Calculated properties

Al2Sn2SeS3 (Fmm2)
functional: MACE-MPA-0 (machine-learned potential)
bulk modulus K: 33 GPa

SrMgAsO4F (C2/c)
functional: SevenNet-l3i5 (machine-learned potential)
bulk modulus K: 76 GPa

Ta2NbSi3C6 (P3m1)
functional: PBEsol
bulk modulus K: 210 GPa

In2Sc3N5 (R3m)
functional: MACE-MPA-0 (machine-learned potential)
bulk modulus K: 123 GPa